Ni3ZrS3 in R-3 was studied in r2SCAN, where its Drude plasma frequency equals 2.08 eV, its rms Fermi velocity ⟨v_F²⟩^(1/2) equals 3.28 ×10⁵ m/s, its product of electrical resistivity ρ and carrier mean free path λ equals 38.5 ×10⁻¹⁶ Ω m², its minimum plasma frequency equals 1.14 eV, its max. plasma freq. equals 2.42 eV and its resistivity scaling figure of merit ρλ for the best axis equals 28.6 ×10⁻¹⁶ Ω m².

Within r2SCAN, Sr2YbReO6 in Fm-3m is found to have a Drude plasma frequency of 1.59 eV, an rms Fermi velocity ⟨v_F²⟩^(1/2) of 1.62 ×10⁵ m/s, a product of electrical resistivity ρ and carrier mean free path λ of 35.5 ×10⁻¹⁶ Ω m² and a transport spin polarization Pt of 100 %.

Within r2SCAN, HfTiAuN in Cmcm is found to have a Drude plasma frequency of 3.18 eV, an rms Fermi velocity ⟨v_F²⟩^(1/2) of 4.46 ×10⁵ m/s, a product of electrical resistivity ρ and carrier mean free path λ of 23.7 ×10⁻¹⁶ Ω m², a minimum plasma frequency of 2.33 eV, a max. plasma freq. of 3.89 eV and a resistivity scaling figure of merit ρλ for the best axis of 17.3 ×10⁻¹⁶ Ω m².

Within r2SCAN, V6WGe in Pm-3 is found to have a Drude plasma frequency of 2.26 eV, an rms Fermi velocity ⟨v_F²⟩^(1/2) of 2.01 ×10⁵ m/s and a product of electrical resistivity ρ and carrier mean free path λ of 20.3 ×10⁻¹⁶ Ω m².

RuGa in C2/m was studied in r2SCAN, where its Drude plasma frequency equals 4.21 eV, its rms Fermi velocity ⟨v_F²⟩^(1/2) equals 5.24 ×10⁵ m/s, its product of electrical resistivity ρ and carrier mean free path λ equals 15.7 ×10⁻¹⁶ Ω m², its minimum plasma frequency equals 3.14 eV, its max. plasma freq. equals 5.18 eV and its resistivity scaling figure of merit ρλ for the best axis equals 11.1 ×10⁻¹⁶ Ω m².

HfGa7 in Fm-3m was studied in r2SCAN, where its Drude plasma frequency equals 6.79 eV, its rms Fermi velocity ⟨v_F²⟩^(1/2) equals 9.55 ×10⁵ m/s and its product of electrical resistivity ρ and carrier mean free path λ equals 11.3 ×10⁻¹⁶ Ω m².

Within r2SCAN, Y2FeAl8 in P4/mmm is found to have a Drude plasma frequency of 3.30 eV, an rms Fermi velocity ⟨v_F²⟩^(1/2) of 5.25 ×10⁵ m/s, a product of electrical resistivity ρ and carrier mean free path λ of 25.4 ×10⁻¹⁶ Ω m², a minimum plasma frequency of 3.15 eV, a max. plasma freq. of 3.38 eV and a resistivity scaling figure of merit ρλ for the best axis of 24.4 ×10⁻¹⁶ Ω m².

Within r2SCAN, Sr2MgPt3Al4 in P-4m2 is found to have a Drude plasma frequency of 4.63 eV, an rms Fermi velocity ⟨v_F²⟩^(1/2) of 5.41 ×10⁵ m/s, a product of electrical resistivity ρ and carrier mean free path λ of 12.9 ×10⁻¹⁶ Ω m², a minimum plasma frequency of 3.06 eV, a max. plasma freq. of 5.24 eV and a resistivity scaling figure of merit ρλ for the best axis of 9.99 ×10⁻¹⁶ Ω m².

Within r2SCAN, InTiS2 in R-3m is found to have a Drude plasma frequency of 4.46 eV, an rms Fermi velocity ⟨v_F²⟩^(1/2) of 5.51 ×10⁵ m/s, a product of electrical resistivity ρ and carrier mean free path λ of 15.5 ×10⁻¹⁶ Ω m², a minimum plasma frequency of 2.25 eV, a max. plasma freq. of 5.23 eV and a resistivity scaling figure of merit ρλ for the best axis of 11.8 ×10⁻¹⁶ Ω m².

Within r2SCAN, Sr2NiPt3Si4 in P-4m2 is found to have a Drude plasma frequency of 4.69 eV, an rms Fermi velocity ⟨v_F²⟩^(1/2) of 5.80 ×10⁵ m/s, a product of electrical resistivity ρ and carrier mean free path λ of 13.3 ×10⁻¹⁶ Ω m², a minimum plasma frequency of 2.94 eV, a max. plasma freq. of 5.35 eV and a resistivity scaling figure of merit ρλ for the best axis of 9.90 ×10⁻¹⁶ Ω m².

BaIrZn2Ge in P4/mmm was studied in r2SCAN, where its Drude plasma frequency equals 3.16 eV, its rms Fermi velocity ⟨v_F²⟩^(1/2) equals 4.01 ×10⁵ m/s, its product of electrical resistivity ρ and carrier mean free path λ equals 21.0 ×10⁻¹⁶ Ω m², its minimum plasma frequency equals 2.92 eV, its max. plasma freq. equals 3.58 eV and its resistivity scaling figure of merit ρλ for the best axis equals 17.9 ×10⁻¹⁶ Ω m².

Within r2SCAN+rVV10, LaHoPdTe3 in P2_1/m is found to have a Drude plasma frequency of 0.45 eV, an rms Fermi velocity ⟨v_F²⟩^(1/2) of 2.51 ×10⁵ m/s, a product of electrical resistivity ρ and carrier mean free path λ of 649 ×10⁻¹⁶ Ω m², a minimum plasma frequency of 0.23 eV, a max. plasma freq. of 0.56 eV and a resistivity scaling figure of merit ρλ for the best axis of 420 ×10⁻¹⁶ Ω m².

Within r2SCAN, Li3Cd2RhO6 in C2/m is found to have a Drude plasma frequency of 1.09 eV, an rms Fermi velocity ⟨v_F²⟩^(1/2) of 1.68 ×10⁵ m/s, a product of electrical resistivity ρ and carrier mean free path λ of 74.9 ×10⁻¹⁶ Ω m², a minimum plasma frequency of 0.07 eV, a max. plasma freq. of 1.54 eV and a resistivity scaling figure of merit ρλ for the best axis of 38.4 ×10⁻¹⁶ Ω m².

LaIr2GeP in P4/nmm was studied in r2SCAN, where its Drude plasma frequency equals 3.78 eV, its rms Fermi velocity ⟨v_F²⟩^(1/2) equals 4.77 ×10⁵ m/s, its product of electrical resistivity ρ and carrier mean free path λ equals 16.9 ×10⁻¹⁶ Ω m², its minimum plasma frequency equals 2.60 eV, its max. plasma freq. equals 4.25 eV and its resistivity scaling figure of merit ρλ for the best axis equals 13.6 ×10⁻¹⁶ Ω m².

Within r2SCAN, IrAg2Sn8 in P-1 is found to have a Drude plasma frequency of 3.66 eV, an rms Fermi velocity ⟨v_F²⟩^(1/2) of 5.76 ×10⁵ m/s, a product of electrical resistivity ρ and carrier mean free path λ of 22.7 ×10⁻¹⁶ Ω m², a minimum plasma frequency of 2.94 eV, a max. plasma freq. of 4.26 eV and a resistivity scaling figure of merit ρλ for the best axis of 17.5 ×10⁻¹⁶ Ω m².

La8RuRhIr2 in P2/m was studied in r2SCAN, where its Drude plasma frequency equals 2.67 eV, its rms Fermi velocity ⟨v_F²⟩^(1/2) equals 3.49 ×10⁵ m/s, its product of electrical resistivity ρ and carrier mean free path λ equals 25.3 ×10⁻¹⁶ Ω m², its minimum plasma frequency equals 2.50 eV, its max. plasma freq. equals 2.81 eV and its resistivity scaling figure of merit ρλ for the best axis equals 23.0 ×10⁻¹⁶ Ω m².

ScCo2Al10 in Cmcm was studied in r2SCAN, where its Drude plasma frequency equals 2.51 eV, its rms Fermi velocity ⟨v_F²⟩^(1/2) equals 3.23 ×10⁵ m/s, its product of electrical resistivity ρ and carrier mean free path λ equals 28.4 ×10⁻¹⁶ Ω m², its minimum plasma frequency equals 2.02 eV, its max. plasma freq. equals 2.76 eV and its resistivity scaling figure of merit ρλ for the best axis equals 23.0 ×10⁻¹⁶ Ω m².

Within r2SCAN, Sc5Co4Si10 in P4/mbm is found to have a Drude plasma frequency of 2.98 eV, an rms Fermi velocity ⟨v_F²⟩^(1/2) of 3.43 ×10⁵ m/s, a product of electrical resistivity ρ and carrier mean free path λ of 20.5 ×10⁻¹⁶ Ω m², a minimum plasma frequency of 1.85 eV, a max. plasma freq. of 4.44 eV and a resistivity scaling figure of merit ρλ for the best axis of 9.79 ×10⁻¹⁶ Ω m².

Within r2SCAN, RhAu2Zn8 in C2/m is found to have a Drude plasma frequency of 6.73 eV, an rms Fermi velocity ⟨v_F²⟩^(1/2) of 9.43 ×10⁵ m/s, a product of electrical resistivity ρ and carrier mean free path λ of 10.7 ×10⁻¹⁶ Ω m², a minimum plasma frequency of 5.87 eV, a max. plasma freq. of 7.41 eV and a resistivity scaling figure of merit ρλ for the best axis of 9.12 ×10⁻¹⁶ Ω m².

Within r2SCAN, Y2CoAl3 in P6_3/mmc is found to have a Drude plasma frequency of 2.32 eV, an rms Fermi velocity ⟨v_F²⟩^(1/2) of 2.73 ×10⁵ m/s, a product of electrical resistivity ρ and carrier mean free path λ of 27.4 ×10⁻¹⁶ Ω m², a minimum plasma frequency of 1.83 eV, a max. plasma freq. of 2.53 eV and a resistivity scaling figure of merit ρλ for the best axis of 23.7 ×10⁻¹⁶ Ω m².

Within r2SCAN, Ti3V3Pt2 in R32 is found to have a Drude plasma frequency of 2.06 eV, an rms Fermi velocity ⟨v_F²⟩^(1/2) of 1.83 ×10⁵ m/s, a product of electrical resistivity ρ and carrier mean free path λ of 22.8 ×10⁻¹⁶ Ω m², a minimum plasma frequency of 2.03 eV, a max. plasma freq. of 2.08 eV and a resistivity scaling figure of merit ρλ for the best axis of 22.4 ×10⁻¹⁶ Ω m².

Y2Zn16Si in R3m was studied in r2SCAN, where its Drude plasma frequency equals 4.27 eV, its rms Fermi velocity ⟨v_F²⟩^(1/2) equals 7.08 ×10⁵ m/s, its product of electrical resistivity ρ and carrier mean free path λ equals 20.4 ×10⁻¹⁶ Ω m², its minimum plasma frequency equals 3.98 eV, its max. plasma freq. equals 4.78 eV and its resistivity scaling figure of merit ρλ for the best axis equals 18.0 ×10⁻¹⁶ Ω m².

Within r2SCAN+rVV10, AuSb2 in Pnnm is found to have a Drude plasma frequency of 5.33 eV, an rms Fermi velocity ⟨v_F²⟩^(1/2) of 8.15 ×10⁵ m/s, a product of electrical resistivity ρ and carrier mean free path λ of 15.0 ×10⁻¹⁶ Ω m², a minimum plasma frequency of 4.62 eV, a max. plasma freq. of 5.85 eV and a resistivity scaling figure of merit ρλ for the best axis of 12.6 ×10⁻¹⁶ Ω m².

Y2RhPt3In2 in P3m1 was studied in r2SCAN, where its Drude plasma frequency equals 4.05 eV, its rms Fermi velocity ⟨v_F²⟩^(1/2) equals 5.57 ×10⁵ m/s, its product of electrical resistivity ρ and carrier mean free path λ equals 17.9 ×10⁻¹⁶ Ω m², its minimum plasma frequency equals 3.53 eV, its max. plasma freq. equals 4.29 eV and its resistivity scaling figure of merit ρλ for the best axis equals 16.4 ×10⁻¹⁶ Ω m².